{"formula": "Ga4P2AsSb", "sg": "R3m", "xc": "MACE-MPA-0 (machine-learned potential)", "elastic stiffness coefficient c44 [GPa]": 30.96}
{"formula": "N3NbTa2", "sg": "P-62c", "xc": "PET-MAD-S 1.6 (machine-learned potential)", "elastic stiffness coefficient c44 [GPa]": 181.0, "Voigt-Reuss-Hill Poisson ratio ν_VRH": 0.241, "longitudinal wave speed c_L in a polycrystal [km/s]": 6.442, "v_t (polycrystal) [km/s]": 3.762, "Debye characteristic temperature from elastic data [K]": 550.5}
{"formula": "Co4Cu3", "sg": "P3m1", "xc": "EAM (force field)", "elastic stiffness coefficient c44 [GPa]": 49.57}
{"formula": "Sn", "sg": "I4/mmm", "xc": "r²SCAN+rVV10", "elastic stiffness coefficient c44 [GPa]": 20.63}
{"formula": "ordered AlP0.4As0.6", "sg": "I-4m2", "xc": "PET-MAD-S 1.6+D3(BJ) (machine-learned potential)", "elastic stiffness coefficient c44 [GPa]": 56.65, "Voigt-Reuss-Hill Poisson ratio ν_VRH": 0.257, "empirical-model Hv [GPa]": 6.504, "longitudinal wave speed c_L in a polycrystal [km/s]": 6.379, "v_t (polycrystal) [km/s]": 3.647, "Debye characteristic temperature from elastic data [K]": 433.1}
{"formula": "Mg4Ti2SiGeO12", "sg": "R3", "xc": "rigid-ion Morse (force field)", "elastic stiffness coefficient c44 [GPa]": 58.57, "highest zone-center phonon frequency of the computed cell [cm⁻¹]": 847.7}
{"formula": "HfO3Zn", "sg": "R3c", "xc": "MACE-MPA-0+D3(BJ) (machine-learned potential)", "elastic stiffness coefficient c44 [GPa]": 78.12, "Voigt-Reuss-Hill Poisson ratio ν_VRH": 0.243, "longitudinal wave speed c_L in a polycrystal [km/s]": 5.289, "v_t (polycrystal) [km/s]": 3.083, "Debye characteristic temperature from elastic data [K]": 448.3}
{"formula": "Al2AsP", "sg": "Cm", "xc": "MACE-MPA-0+D3(BJ) (machine-learned potential)", "elastic stiffness coefficient c44 [GPa]": 34.00}